Calculated properties

Calculations on AgAl2NaS4 (space group I-4) with DFT (PBEsol) yield a calculated smallest direct gap of 2.506 eV.
Calculations on SrH2CdO2Cl2 (space group P3m1) with evGW0@r2SCAN yield a calculated smallest direct gap of 5.676 eV.
With HSE06 hybrid DFT, we obtain for ordered ZrPtGe0.5Si0.5 (space group R3m) a calculated smallest direct gap of 2.116 eV.
Calculations on ZnO (space group P63mc) with WC yield a calculated smallest direct gap of 0.634 eV. Experiment gives ZnO (wurtzite, P63mc) a band gap of 3.2 eV.